DFT results

1. unsupported (001) nanosheet comprising 6 cationic layers of m-Hf<sub>0.5</sub>Zr<sub>0.5</sub>O<sub>2</sub> (P21/c), alternating Hf and Zr planes, 2 O per surface per 27 Å² cell replaced by 2 F each: HSE06 on r2SCAN+rVV10 geometries (remark: not checked against measurements; the k-mesh can miss a band edge) mean ionization potential (IP) of the top and bottom surfaces 10.37 eV, EA (average of both surfaces) 4.84 eV, computed band gap E<sub>g</sub> (counting any surface states) 5.53 eV
2. Ga-doped wurtzite Al<sub>0.67</sub>Sc<sub>0.33</sub>N with Ga on 50% of cation sites, cell and ions relaxed to zero stress, one Ga<sub>24</sub>Sc<sub>16</sub>Al<sub>8</sub>N<sub>48</sub> SQS cell, single ferroelectric domain: r2SCAN+rVV10 clamped-ion piezoelectric constant e33 -0.79 C/m², ionic contribution to the piezoelectric coefficient e33 2.68 C/m², clamped-ion elastic constant C33 362 GPa
3. bare AlN(10-10), band of the Mo-O stretch of O bonded to Mo (one mode per cell) at the reacting site after the step MoO2Cl2 → MoO2Cl* + Cl*, 0.9 nm² surface cell: rev-vdW-DF2 (remark: not checked against measurements; the product may have lower forms) IR intensity per cell with the field normal to the surface 0.8 km/mol
4. monoclinic HfO<sub>2</sub> in P2<sub>1</sub>/c, No. 14, yttrium substituting for hafnium, charge +1, spin 1, about C1 symmetry, nucleus: Hf with 7 O at 2.04 to 2.18 Å, 3.82 Å from the atom with the most spin: DD-PBE0 on HSE06 geometries (remark: a lower, rearranged state exists; the isotropic part lacks core polarization) ¹⁷⁷Hf isotropic hyperfine parameter a<sub>iso</sub> -12.0 MHz, axial part (A∥ − A<sub>iso</sub>)/2 of the ¹⁷⁷Hf hyperfine tensor 0.39 MHz
5. a regular O atom near the interface of amorphous SiO2 on amorphous InGaZnO4, 0.1 Å into the amorphous SiO2 from interface 2, total charge +1, reaction: O-H → H on another O, sought towards the channel's middle: r2SCAN + harmonic transition-state theory (remark: one path at one site in one model; only H's modes are counted; no tunnelling; not checked against measurements) k<sub>H</sub>/k<sub>D</sub> for the forward reaction at 125 °C 2.5, k<sub>H</sub>/k<sub>D</sub> for the forward reaction at 400 °C 1.8, k<sub>r</sub>,H/k<sub>r</sub>,D at 125 °C 3.5, k<sub>r</sub>,H/k<sub>r</sub>,D at 400 °C 2.3
6. pristine Ru(0001) compared to a-HfO<sub>2</sub> with a surface OH density of 6.7 per nm², initial uptake of tetrakis(dimethylamido)hafnium after the inhibitor trimethoxy(propyl)silane (100 Pa; a layer with a one-molecule gap in each cell wherever it stays), p<sub>precursor</sub> = 10 Pa: transition-state theory on optB88-vdW//r2SCAN+rVV10 (no better than guessing on published processes) (remark: r2SCAN+rVV10 missed its lab check on sticking probabilities; first steps on ideal surfaces, not a film's selectivity; one patch of a glass that a learned potential made; the limits are for a further step that takes 1 s or no time; this approach missed its lab check on selectivity; uptake on Ru(0001) may be too high) lower limit of log10 of the uptake-rate ratio Ru(0001)/HfO<sub>2</sub> at 150 °C 2.5, upper limit of the common logarithm of the uptake rate on Ru(0001) divided by that on HfO<sub>2</sub>, 150 °C 7.7
7. short-circuited TiN(111)/Hf<sub>0.5</sub>Zr<sub>0.5</sub>O<sub>2</sub>(001)/TiN(111) capacitor with a polar Pca2_1 film and Ti-terminated electrodes, 8 cation planes thick, ordered alloy, rock-salt TiN strained to fit the film, abrupt single-domain model, polarization counted from cubic fluorite, polarized from bottom to top, with one O vacancy in the outermost layer at the top interface, one per 79 Å², neutral cell, planes counted from the interface that the polarization points away from: r2SCAN+rVV10 (remark: not checked against measurements; the film became distorted at an interface) defect-induced Δ(E<sub>band</sub> − E<sub>F</sub>) in cation plane 1 -0.01 eV, defect-induced Δ(E<sub>band</sub> − E<sub>F</sub>) in cation plane 2 -0.01 eV, defect-induced Δ(E<sub>band</sub> − E<sub>F</sub>) in cation plane 3 -0.01 eV, defect-induced Δ(E<sub>band</sub> − E<sub>F</sub>) in cation plane 4 -0.01 eV, defect-induced Δ(E<sub>band</sub> − E<sub>F</sub>) in cation plane 5 0.00 eV, defect-induced Δ(E<sub>band</sub> − E<sub>F</sub>) in cation plane 6 0.01 eV
8. Ru(0001) surface with a 1/4 ML p(2×2) oxygen adlayer in hcp hollow sites, surface O atom (bonded to 3 Ru, and to Mo of the adsorbate; 0.2 Å above the adsorbate-free surface's top heavy atom) beside reacted Mo(C6H6)2 (split into C6H6Mo (on O and Ru) and C6H6 (with no bond to the surface)), adsorbate coverage of 0.99 per nm²: PBEsol ΔSCF on r2SCAN+rVV10 geometries (remark: its lab check passed, but had no case like this; other products may be lower) O 1s core-level binding energy (CLBE, Fermi-level reference, aligned to one measured peak) 531.06 eV
9. diamond cubic Si in Fd-3m, interstitial C next to interstitial N, charge 0, spin 1/2, about Cs symmetry, nucleus: Si with 1 C at 1.79 Å and 3 Si at 2.33 to 2.39 Å, 1.79 Å from the atom with the most spin: r2SCAN on HSE06 geometries (remark: the isotropic part lacks core polarization) isotropic ²⁹Si hyperfine parameter A<sub>iso</sub> 28.3 MHz, ²⁹Si anisotropic HFCC A<sub>aniso</sub> (A∥ = A<sub>iso</sub> + 2A_aniso) 1.15 MHz
10. solid Sc<sub>2</sub>O<sub>3</sub> in Ia-3, etch reaction 1/2 Sc2O3(s) + 3 Hacac(g) → Sc(acac)3(g) + 1.5 H2O(g): ωB97M-V//r2SCAN+rVV10 (remark: only r2SCAN+rVV10 has a lab check's verdict) ΔE<sub>overall</sub> per atom removed -0.27 eV
11. antipolar o-ZrO<sub>2</sub> (Pbca) with 6.25% Sc cation substitution compensated by 1.56% vacancies on the O sublattice, epitaxial constraint: polar phase (001), biaxial strain -2%, orientation of lowest energy for this phase, 1 SQS, Zr<sub>30</sub>Sc<sub>2</sub>O<sub>63</sub>: HSE06 on r2SCAN+rVV10 geometries (remark: not checked against measurements) top of the occupied states relative to that of the polar orthorhombic Pca2_1 film, anion-aligned -0.17 eV, E<sub>CBM</sub> − E<sub>CBM</sub>(polar Pca21 film), aligned at the anions -0.08 eV
12. hydroxyl-terminated α-Al<sub>2</sub>O<sub>3</sub>(0001) (15.3 μ-OH/nm²), band of the O-H stretch of weakly hydrogen-bonded OH bonded to two Al (2 modes per cell) at the reacting site after the step O-H* + SiMe3(NMe2) → O-SiMe3* + HNMe2, 1.4 nm² surface cell: DFT-PBEsol (remark: not checked against measurements; the product may have lower forms) IR intensity per cell with the field normal to the surface 120 km/mol
13. amorphous InGaZnO<sub>4</sub> cooled from the melt at 3 K/ps, O atom (neighbours Ga at 1.88 Å (which has 5 O), Zn at 1.97 Å (4 O), Zn at 2.12 Å (4 O), Zn at 2.13 Å (4 O)), defect-free, melt-quenched sample 1, broadened by 1 eV, energy scale aligned to the experimental peak of ZnO: r2SCAN with a full core hole (remark: not checked against measurements; a learned potential made the glass) O K-edge absorption cross section at the 1st of 3 peaks 1.46 Mb, oxygen K-edge photoabsorption cross section at peak 2 of 3 0.82 Mb, maximum cross-section of the 3rd of 3 peaks in the O K-edge absorption spectrum 0.41 Mb
14. SiCl2 adsorbed on bare TiN(100), coverage 0.86 per nm², intact: vdW-DF2 (remark: the same calculation in r2SCAN+rVV10 missed its lab check) adsorption energy E<sub>ads</sub> (negative = exothermic) -1.72 eV
15. bare Mo(110), C atom (bonded to 3 H and C; one of 4 alike) of intact adsorbed Si(OEt)4, coverage 0.89 per nm²: PBEsol ΔSCF on r2SCAN+rVV10 geometries (remark: its lab check passed, but had no case like this; partly dissociated, with a bond stretched by over 18%; the hole is probably overscreened in this small cell; a charge-transfer final state, so the main line may lie higher) C 1s core-level binding energy (CLBE, Fermi-level reference, aligned to one measured peak) 285.63 eV
16. gas-phase dissociation MoCp2F⁻ → MoCp2⁻ + F: ωB97M-V//ωB97X-D3(BJ) (remark: not checked against measurements) 0 K dissociation energy 4.78 eV
17. oxygen vacancy near the a-Al<sub>2</sub>O<sub>3</sub>/a-In<sub>3</sub>GaZn<sub>2</sub>O<sub>8</sub> interface, 1.3 Å into the amorphous In3GaZn2O8 from interface 1, total charge 0, reaction: the O vacancy + H2 → 2 H on its cations: HSE06 + transition-state theory with a kT/h prefactor (remark: one path at one site in one model; an end point may not be fully relaxed; not checked against measurements) log10(k<sub>f</sub>/s⁻¹) with zero-point energy correction at 125 °C 5.7, log10(k<sub>f</sub>/s⁻¹) with zero-point energy correction at 400 °C 8.9, log10 of the ZPE-corrected reverse rate constant in s⁻¹ at 125 °C -4.5, log10 of the ZPE-corrected reverse rate constant in s⁻¹ at 400 °C 2.9
18. gaseous [B(OEt)3]2: PBE0-D3(BJ) permanent electric dipole moment 0.11 D, highest occupied molecular orbital (HOMO) energy -7.81 eV, computed energy difference between the LUMO and the HOMO 7.64 eV, zero point energy 1152.3 kJ/mol, S⦵(298 K) 729 J/(mol K), strongest IR band position (harmonic) 1465 1/cm
19. amorphous InGaZnO_x (In/Ga/Zn molar ratio 2/2/1), Ga atom (with a share of the trapped electrons; neighbours O at 1.83, 1.93 and 2.08 Å; nearest metal In at 2.61 Å; 4.43 Å from the defect) at interstitial H (charge -1; as a hydroxyl; nearest metals Ga at 2.3 Å, In at 2.6 Å, In at 2.7 Å, Ga at 2.7 Å and In at 2.9 Å): DFT-r2SCAN (remark: not checked against measurements; a learned potential made the glass; the structure isn't a minimum in HSE06; metals trap two of the electrons, and in HSE06 such forms are almost never as stable as charge +1; without the cell's charged background, about 0.2 eV higher per unit of positive charge; with the core hole its sign may differ) Ga 1s binding energy shift without final-state effects, relative to the Ga average in the defect-free film 0.09 eV, initial-state ΔBE(Ga 1s) vs. the same atom without the defect 0.08 eV
20. KNb<sub>4</sub>O<sub>6</sub> in P4/mmm, No. 123, relaxed using the r2SCAN functional: HSE06 + Boltzmann transport with a constant relaxation time (remark: the same calculation in r2SCAN missed its lab check on Hall coefficients for a constant mean free path) low-field ordinary Hall constant at 295 K for a field applied along the a direction (positive if hole-like) 0.742 ×10⁻¹⁰ m³/C, ordinary Hall resistivity per unit field ρ<sub>H</sub>/B at 295 K for weak B along c (negative for electron-like conduction) 5.67 ×10⁻¹⁰ m³/C, ordinary R<sub>H</sub> at 295 K (low-field limit, directional average, negative if electron-like) 2.39 ×10⁻¹⁰ m³/C
21. CFO/Rh(111): rev-vdW-DF2 (remark: this method missed its lab check) E<sub>f</sub> (vs. H<sub>2</sub>O(g), CH<sub>4</sub>(g), HF(g), H<sub>2</sub>(g)) 1.56 eV
22. (101) face of alpha-cristobalite SiO<sub>2</sub> carrying 4.9 hydroxyls per square nanometre as single silanols, C atom (in C6H17HfN2O2; bonded to 2 H, N and C; one of 2 alike) of the adsorbed product of the step O-Hf(NEtMe)3* + H2O2 → O-Hf(NEtMe)2(OOH)* + HNEtMe (earlier: Hf(NEtMe)4 binds at O-H and loses NEtMe as HNEtMe), adsorbate coverage of 0.61 per nm²: PBEsol ΔSCF on r2SCAN+rVV10 geometries (remark: its lab check passed, but had no case like this; the product may have lower forms) C 1s core-level binding energy (CLBE, from the surface's pre-adsorption vacuum level, aligned to one measured peak) 290.62 eV
23. CHC(O)O/Ir(111): r2SCAN+rVV10//rev-vdW-DF2 (remark: the same calculation in rev-vdW-DF2 missed its lab check) formation energy taking CH<sub>4</sub>(g), H<sub>2</sub>O(g) and H<sub>2</sub>(g) as reference states 3.16 eV
24. C54 TiSi2(001) with one adsorbed Ti atom per cell, 157 Å² surface cell, with a the shortest axis and c the longest: LAK + Boltzmann transport (remark: the same calculation in r2SCAN missed its lab check on pure metals; the bare face reconstructs in this cell; includes a change of the whole surface's reconstruction) surface diffuseness 1 − p (0 = fully specular) 0.767, ⟨Δρ·d⟩ per surface, average over current directions, thick film 12.56 μΩ cm nm, (ρ<sub>film</sub> − ρ<sub>0</sub>)·t/2 for a thick film with two identical surfaces, j ∥ [100] 13.71 μΩ cm nm, (ρ<sub>film</sub> − ρ<sub>0</sub>)·t/2 for a thick film with two identical surfaces, j ∥ [010] 11.38 μΩ cm nm, diffuse scattering cross section per defect 79.0 Å², ρt (defective) − ρt (clean), scaled to an areal defect density of 1 nm⁻² 12.94 μΩ cm nm
25. clean copper (111) surface, reaction HCOOH → CHO2* + H* (by C-H scission), surface cell area 0.88 nm²: optB88-vdW//r2SCAN+rVV10 (remark: not checked against measurements) energy of the adsorbed products relative to the separated reactants 0.05 eV
26. gas-phase reaction HfCl3(OiPr) → HfCl2(OiPr) + Cl: r2SCAN-D4//PBE0-D3(BJ) (remark: not checked against measurements) bond dissociation energy at 298 K (as an enthalpy) 511.0 kJ/mol
27. amorphous InGaZnO_x (In/Ga/Zn molar ratio 3/1/1), Ga atom (bonded to 4 O; 3.25 Å from the defect) at interstitial H (charge -1; as a hydroxyl; nearest metals Zn at 2.3 Å, Zn at 2.5 Å, In at 2.5 Å, In at 2.8 Å and Ga at 3.0 Å): DFT-r2SCAN (remark: not checked against measurements; a learned potential made the glass; metals trap two of the electrons, and in HSE06 such forms are almost never as stable as charge +1; includes a lasting rearrangement of the glass; without the cell's charged background, about 0.2 eV higher per unit of positive charge; with the core hole its sign may differ) Ga 1s binding energy shift without final-state effects, relative to the Ga average in the defect-free film 0.44 eV, initial-state ΔBE(Ga 1s) vs. the same atom without the defect 0.12 eV
28. hydrogenated amorphous silicon nitride (a-SiN:H, 20 at.% H, Si<sub>44</sub>N<sub>62</sub>H<sub>26</sub> supercell), reaction Si-N + H2O → Si-OH + H-N of one molecule with one Si-N bond, average of 3 typical bonds: rev-vdW-DF2 on r2SCAN+rVV10 geometries (remark: barely checked against measurements; the glass is a bond-switching model; probably about 0.2 eV too low, to judge by coupled cluster on molecules; many such bonds gave no path; at some sites the attacked bond doesn't fully break; at some sites it includes a lasting rearrangement of the glass) transition-state energy relative to the gas-phase molecule and pristine glass 1.94 eV
29. isolated neutral Sn–Xe atom pair, lowest state found, a positive value means Xe is the positive end of the dipole: scalar-relativistic r2SCAN dipole moment μ at an interatomic distance of 1.4 Å 4.10 D, dipole moment μ at an interatomic distance of 1.5 Å 4.30 D, dipole moment μ at an interatomic distance of 1.6 Å 4.43 D, dipole moment μ at an interatomic distance of 1.8 Å 4.48 D, dipole moment μ at an interatomic distance of 2 Å 4.29 D, dipole moment μ at an interatomic distance of 2.2 Å 3.93 D
30. α-AlF3(01-12) with one added AlF3 unit, ligand transfer F* + AlCl(CH3)2 → Cl* + AlF(CH3)2, which hands Cl to the added Al atom (originally bonded to 5 F), 1.92 nm² cell: r2SCAN+rVV10 equilibrium length of the newly formed Cl-Al bond in the optimized product structure 2.06 Å
31. interstitial Cl in a non-crystalline In-Ga-Zn mixed oxide (In:Ga:Zn = 1:3:2 by moles of metal), site where the -1 charge state is a chloride anion, Cl coordinated to one Ga at 2.39 Å and two Zn at 2.49 and 2.64 Å, E<sub>F</sub> at the conduction band edge, with respect to 1/2 Cl<sub>2</sub>: DD-PBE0 (remark: a learned potential made the glass; not checked against measurements; one site in one model) charged-state formation energy (q = -1) -1.56 eV
32. gas-phase dissociative ionization e⁻ + Zn(MeCp) → Zn + MeCp⁺ + 2 e⁻: PBE0-D3(BJ)//ωB97X-D3(BJ) (remark: not checked against measurements; a ground state's spin is unsure) 0 K thermochemical threshold energy 8.49 eV